DFT results

| Formula | Space group | Case | Functional | Remark | Smallest-magnitude principal value of the ²⁷Al hyperfine tensor [MHz] | Aluminum-27 A-tensor principal value ranked second by magnitude [MHz] | Largest-magnitude principal value of the ²⁷Al hyperfine tensor [MHz] |
|---|---|---|---|---|---|---|---|
| wurtzite AlN | P6<sub>3</sub>mc | (Va<sub>N</sub> + Zr<sub>Al</sub>) complex, charge 0, spin 1, about Cs symmetry, nucleus: Al with 4 N at 1.87 to 1.90 Å, 5.31 Å from the atom with the most spin, mean of 2 alike | HSE06 hybrid DFT | rough, as it's sensitive to the k-mesh; the isotropic part lacks core polarization | 5.06 | 5.14 | 7.72 |